DFT-PBEsol predicts that I2 K2 Na2 O1 [I4/mmm, tetragonal] has an enthalpy of formation of -1.34 eV per atom. DFT-PBEsol gives HfWNb2O8 [Cmm2] a V/N of 11.8 A^3/atom. SevenNet-l3i5 (machine-learned potential) predicts that Ce2 Lu1 O6 Y1 [P3m1, trigonal] has a c44 of 63.09 GPa. PW91 gives Li3Pb [Fm-3m] a calculated band gap Eg of 0.00 eV.